Within r2SCAN, Sr2SnO4 [P4_2/ncm, no. 138] is found to have an average QTAIM charge of Sr of 1.60 e, an average QTAIM charge of Sn of 2.55 e and an average QTAIM charge of O of -1.44 e. Within HSE06, Rb3Na2UF9 [P-3m1, no. 164] is found to have a max. abs. magnetic moment per U atom (within atomic spheres) of 1.66 μ_B. C16H12CdN10O6 [P-1] was studied in r2SCAN+rVV10, where its K0 equals 17 GPa. Within r2SCAN, KAuC2 [P4/mmm, no. 123] is found to have a computed direct band gap of 2.21 eV and a computed band gap in the presence of spin-orbit coupling of 1.81 eV. Within r2SCAN+rVV10, LiBaAuS2 [P2/c] is found to have an effective electron mass at 15° to the [101] direction of 0.29 m0, an electron effective mass along [010] of 0.38 m0 and an effective electron mass at 12° to the [10−1] direction of 1.6 m0. Sn5AsSe4 [I4/m, no. 87] was studied in r2SCAN+rVV10, where its imaginary part of the interband dielectric function at 3 eV equals 18 and its imaginary part of the interband dielectric function at 5 eV equals 4.0. K4IrO5 [I4] was studied in r2SCAN, where its closest Ir–O contact distance equals 1.85 angstrom and its closest K–O contact distance equals 2.60 angstrom. Ti6Ga2As [P-62m, no. 189] was studied in r2SCAN, where its λ_dip (reflectance) equals 540 nm and its dip reflectance equals 43 %. Within r2SCAN, MnAsS [Pmn2_1, no. 31] is found to have a maximum sphere-projected spin moment of 3.79 μ_B and an energy change from the most favourable altermagnetic order to the most favourable competing order of -158 meV per magnetic atom. Sr2Sn2AsP [P4mm, no. 99] was studied in r2SCAN+rVV10, where its volume-normalised absorption cross-section of a small spherical particle in water over 400–700 nm equals 22 μm²/μm³ and its volume-normalised absorption cross-section of a small spherical particle in water over 700–1350 nm equals 11 μm²/μm³. Within r2SCAN+rVV10, RhBi3Te [P21/m] is found to have a free-carrier plasma frequency of 2.89 eV, a root mean square (RMS) electron velocity on the Fermi surface of 4.26 ×10⁵ m/s, a product of resistivity and mean free path of 27.2 ×10⁻¹⁶ Ω m², a minimum plasma energy ħω_p of 2.07 eV, a largest principal value of ωp of 3.55 eV and a resistivity × MFP along the best axis of 18.8 ×10⁻¹⁶ Ω m². LaCrFeC2 [I-4m2, no. 119] was studied in r2SCAN, where its imaginary part of the interband dielectric function at 3 eV equals 8.3 and its imaginary part of the interband dielectric function at 5 eV equals 9.3. Within r2SCAN, LiHoSe2 [R-3m, no. 166] is found to have an elastic constant C11 of 104 GPa, an elastic constant C12 of 27.6 GPa, an elastic constant C13 of 20.4 GPa, an elastic constant C33 of 70.9 GPa, an elastic constant C44 of 19.5 GPa and an elastic constant C14 of -3.1 GPa. Within r2SCAN, Ca2FeAgN [P4/mmm, no. 123] is found to have an imaginary part of the interband dielectric function at 3 eV of 6.2 and an imaginary part of the interband dielectric function at 5 eV of 3.6. ordered Hf0.5Zr1.5Zn [P4/mmm, no. 123] was studied in r2SCAN, where its closest Zr–Zn contact distance equals 2.89 angstrom and its closest Hf–Zr contact distance equals 3.15 angstrom. Within r2SCAN, CaLa3Al2 [Pmc21] is found to have a density of electronic states at εF of 0.93 per eV per atom.